DFT results

Task: estimate the DFT (r2SCAN) result for a random alloy of Fe0.75Co0.25Si (P213).
Answer: mixing energy 0.8 meV/atom, interaction parameter 0.008 eV per shared site, density 6.49 g/cm³ and volume above Vegard's law -0.2 %

Task: estimate the DFT (r2SCAN) result for a random solid solution of Ba(Mg0.25Ag0.75)2Ge2 (I4/mmm, No. 139).
Answer: mixing energy -3.1 meV/atom, interaction parameter -0.041 eV per shared site, net spin moment 0.00 μB/atom, density 6.49 g/cm³ and volume above Vegard's law -0.3 %